We ran DFT-r2SCAN on a (001)-oriented slab of HfSiTa (film thickness ~7 Å, plane indexed on the ordered lattice, Zr replacing the outermost Hf atoms) and found that its mean density of states in a window of roughly ±0.2 eV centred on E$_F$ is 0.663 states/eV per atom.
We ran DFT (LDA) on the As$_2$Te$_2$TiZr(100) surface in #44 (slab thickness = 5.4 Å) and found that its mean density of states in a window of roughly ±0.2 eV centred on E$_F$ is 0.619 states/eV per atom.
We ran DFT-HSE06 on the FeMnNi$_3$Pt(110) surface in #99 (slab thickness = 7.4 Å) and found that its mean density of states in a window of roughly ±0.2 eV centred on E$_F$ is 0.236 states/eV per atom, its spin polarization near E$_F$ is -2.56 % and its maximum site-projected spin moment is 4.273 μ_B.
We ran DFT-PBEsol on a (110)-oriented slab of CuK$_2$O$_2$ (film thickness ~11 Å, plane indexed on the ordered lattice, Co replacing the outermost Cu atoms) (remark: doubtful) and found that its mean density of states in a window of roughly ±0.2 eV centred on E$_F$ is 0.805 states/eV per atom.
When the Co$_3$Fe(10-10) surface in #164 (slab thickness = 4.2 Å) is calculated with DFT-r2SCAN, the mean density of states in a window of roughly ±0.2 eV centred on E$_F$ is 0.853 states/eV per atom, the spin polarization near E$_F$ is -67.18 % and the maximum site-projected spin moment is 3.093 μ_B.
We ran PBEsol+SOC on the (001) surface of MoCo8 in I4/mmm (3.5 Å film) (remark: doubtful) and found that its mean density of states in a window of roughly ±0.2 eV centred on E$_F$ is 1.532 states/eV per atom, its maximum site-projected spin moment is 1.458 μ_B and its max. abs. orbital moment on a single atom is 0.064 μ_B.
We ran BEEF-vdW on the Fe$_4$MgSn$_6$(001) surface in #121 (slab thickness = 9.5 Å) and found that its mean density of states in a window of roughly ±0.2 eV centred on E$_F$ is 0.824 states/eV per atom and its maximum site-projected spin moment is 2.314 μ_B.
When the BaPtTi(101) surface in #129 (slab thickness = 11.6 Å) is calculated with DFT-PBEsol, the mean density of states in a window of roughly ±0.2 eV centred on E$_F$ is 1.306 states/eV per atom.